| Compound | Symmetry | Theory | Total magnetic moment per atom [Bohr magnetons per atom] | expt. |
|---|---|---|---|---|
| orthorhombic La5GeBi2 | No. 62 | r2SCAN+rVV10 | 0.00 | - |
| VP4O12 | C2/m | r2SCAN+U | 0.06 | - |
| orthorhombic ZrTaCo2 | No. 38 | r²SCAN | 0.02 | - |
| triclinic MoNi3Pt | No. 2 | r²SCAN | 0.22 | - |
| Ti6Ga2C | P4/mmm | r²SCAN | 0.00 | - |
| cubic GaW4S8 | No. 216 | r²SCAN | 0.08 | - |
| orthorhombic CrNiAs2 | No. 58 | r²SCAN | 0.00 | - |
| tetragonal Ag2GaSnS4 | No. 82 | r²SCAN | 0.11 | - |
| cubic Hf3Co6Al2 | No. 229 | r²SCAN | 0.41 | - |
| rhombohedral Mg2Co3Cu | No. 166 | r²SCAN | 0.74 | - |
| monoclinic NbFePt4 | No. 12 | r²SCAN | 0.54 | - |
| orthorhombic Zr3Co4Ge2Si2 | No. 71 | r²SCAN | 0.00 | - |
| tetragonal Mg30NiNbO32 | No. 123 | r2SCAN+U | 0.02 | - |
| triclinic C17H13ClCuN4O4 | No. 2 | r2SCAN+rVV10 | 0.03 | - |
| triclinic V2(PO4)3 | No. 2 | r2SCAN+U | 0.06 | - |
| monoclinic Tl2Cr2SiTe6 | No. 12 | r2SCAN+rVV10 | 0.00 | - |
| orthorhombic SrMn2CrF8 | No. 65 | r2SCAN+U | 0.00 | - |
| triclinic Fe7(AsO4)6 | No. 2 | r2SCAN+U | 0.00 | - |
| tetragonal VNiPd6 | No. 123 | r²SCAN | 0.00 | - |
| Y3CuAl3 | C2/m | r²SCAN | 0.09 | - |
| rhombohedral K3AgU3S8 | No. 166 | r2SCAN+rVV10 | 0.40 | - |
| triclinic Na4Fe3AlO8 | No. 1 | r2SCAN+U | 0.00 | - |
| tetragonal NiPt6Sn | No. 123 | r²SCAN | 0.00 | - |
| rhombohedral NiCo2PdTe6 | No. 146 | r²SCAN | 0.17 | - |
| cubic Ra2AmWO6 | No. 225 | r2SCAN+U | 0.70 | - |
| KMnCrSe3 | P21/m | r²SCAN | 0.00 | - |
| triclinic Y2NpPuO8 | No. 2 | r2SCAN+U | 0.42 | - |
| Cu3GeO4 | Pmn21 | r²SCAN | 0.12 | - |
| orthorhombic Ce3ZnS6 | No. 36 | r²SCAN | 0.20 | - |
| orthorhombic Ti5MnIr6 | No. 71 | r²SCAN | 0.00 | - |
| monoclinic CaLa3Mn4O12 | No. 6 | r2SCAN+U | 0.75 | La0.75Ca0.25MnO3 (alloy, orthorhombic, Pnma): saturation moment per atom 0.626 μB |
| tetragonal Co2RhAl3 | No. 123 | r²SCAN | 0.00 | - |